{"compound": "triclinic CaV(BO₃)₂", "space_group": "P1̄, #2", "system": "temperature: 300 K", "method": "r2SCAN+U", "cubic forces at classical thermal displacements percent of harmonic": 14, "four phonon percent of heat carrying phonons scattering": 4, "tunnelling percent of conductivity": 4}
{"compound": "tetragonal Ca₂Sb", "space_group": "I4/mmm, #139", "method": "r2SCAN + spin-orbit coupling", "remark": "The undoped crystal's own electrons and holes change the coefficient by 10 μV/K or more up to 10²⁰ per cm³ at 300 K, up to 10²¹ at 600 K and up to 10²¹ at 900 K, and the second set's often at heavier doping and lower temperature too. Those values, of which some even have their sign reversed, hang on the gap, and on giving electrons and holes the same relaxation time. r2SCAN usually makes a gap too narrow. HSE06 gives these bands a gap of 0.43 eV", "undoped Seebeck coefficient with scattering by density of states (300 K) [μV/K]": -198, "undoped Seebeck coefficient with scattering by density of states (600 K) [μV/K]": -167, "undoped Seebeck coefficient with scattering by density of states (900 K) [μV/K]": -143}
{"compound": "hexagonal MoN₂", "space_group": "P6₃/mmc, #194", "method": "HSE06 + spin-orbit coupling", "undoped Seebeck coefficient (900 K) [μV/K]": 197}
{"compound": "Ruddlesden–Popper Cs₂SnI₂Cl₂", "method": "r2SCAN + spin-orbit coupling", "undoped carriers of each sign (900 K) [per cm³]": 5e+15}
{"compound": "rhombohedral CrS₂", "space_group": "R3m, #160", "system": "temperature: 600 K", "method": "r2SCAN+rVV10", "median speed (heat carriers along the worst direction) [km/s]": 1.4, "median lifetime (heat carriers along the worst direction) [ps]": 28}
{"compound": "rhombohedral Tl₃VF₆", "space_group": "R3̄m, #166", "method": "r2SCAN+U", "remark": "without LO-TO splitting", "highest zone-center phonon frequency [cm-1]": 516}
{"compound": "trigonal BiB₂O₄(OH)", "space_group": "P3₁, #144", "method": "r²SCAN", "rms displacement along one axis at 0 K (Bi) [Å]": 0.034, "rms displacement along one axis at 0 K (H) [Å]": 0.128, "rms displacement along one axis at 0 K (B) [Å]": 0.051, "rms displacement along one axis at 0 K (O) [Å]": 0.056}
{"compound": "triclinic LaCuW₂O₈", "space_group": "P1̄, #2", "method": "r²SCAN", "highest polar longitudinal frequency [cm-1]": 953}